Simulation summary

H abstraction from adsorbed Cu(acac)2, giving Cu(CH₃C(O)CHC(CH₂)O)(acac)* and H*, on θ-CuAl₂(001) (Al termination) bearing a CH₃ precoverage of 5.5 nm⁻², 1.83 nm² cell, acac: acetylacetonate | RPBE//rev-vdW-DF2 (remark: the surface itself rearranges; the layer rearranges into a higher form than its reference, and a lower one may exist; any barrier to entering the layer is left out) | energy of the transition state relative to the gas-phase reactant: 1.36 eV
a-InGaZnO₄ surface, OH coverage 6.9 nm⁻², etch step *Zn + *OH + HF(g) + NH3(g) → *Zn-F + H2O(g) + NH3(g) (HF turning OH into H2O, with NH3 as the proton's relay, with its F going to Zn), 1.16 nm^2 surface supercell | r2SCAN+rVV10 (remark: one patch of a glass that a learned potential made; the saddle covers only a later part of the step; the surface is metastable, as it has a lower form) | Zn-F distance at the transition state (a bond that the reaction forms): 1.93 Å | N-H distance at the transition state (a bond that the reaction forms): 1.03 Å | O-H distance at the transition state (a bond that the reaction forms): 1.17 Å | F-H distance at the transition state (a bond that the reaction breaks): 1.73 Å | N-H distance at the transition state (a bond that the reaction breaks): 1.34 Å | O-In distance at the transition state (a bond that the reaction breaks): 2.13 Å
Mn substituting for Al at the coincidence interface of Al-terminated θ-CuAl2(001) with O-terminated α-quartz SiO2(0001), one solute atom per 1.08 nm², matched at 3:5 surface cells, rotated by 15°, SiO2 strained by 3.5% and -0.4% | RPBE (remark: not checked against measurements; an idealized interface, with no sites tried inside the SiO2; the partner has distorted) | segregation energy from a substitutional site in bulk CuAl2 (negative if bound) (most stable site): -0.12 eV
hydroxylated α-Al₂O₃ (0001) facet with bridge-bonded OH at a surface concentration of 15.3/nm², V atom (in C6H14O3V; bonded to 3 O, and to O of the surface) of the adsorbed product of the step O-H* + VO(OiPr)3 → O-VO(OiPr)2* + iPrOH, surface concentration Γ = 0.73 nm⁻² | HSE06 ΔSCF on r2SCAN+rVV10 geometries (remark: not checked against measurements; the product may have lower forms; less sure, as electrons probably drifted into a level that the hole pulls down; less sure for a transition metal in a compound) | core-level V 2p3/2 binding-energy shift (relative to V bonded to 4 O in gaseous VO(OiPr)3): -1.03 eV
6-layer stack of BN in Ab Ca Ab Bc Ca Ab stacking, stacking sequence read from the bottom up, capital letters denote anions | r2SCAN+rVV10 (remark: not checked against measurements) | share of the conduction band minimum on layer 5 from the bottom: 38 % | share of the conduction band minimum on layer 6 from the bottom: 27 %
clean (0001) surface of ruthenium, band of the up-and-down vibration of H bonded to three Ru (one mode per cell) at the reacting site after the step SiHMe3 → SiMe3* + H*, supercell cross-section 1.0 nm² | r2SCAN+rVV10 (remark: not checked against measurements; the product may have lower forms) | infrared intensity (per cell, field normal to the surface): 0.0 km/mol
zinc-blende CdTe (F-43m), Ta on Cd's site, net spin 0 μB at charge +3 and 1 μB at charge +2 | HISS (remark: such values missed their lab check) | emission width at 0 K (electron capture at charge +3): 0.16 eV
pyridine adsorbed on α-cristobalite SiO2(101) with 4.9 Si-H per nm², coverage 0.61 per nm², intact | r2SCAN+rVV10 (remark: not checked against measurements) | adsorption energy (negative if bound): -0.35 eV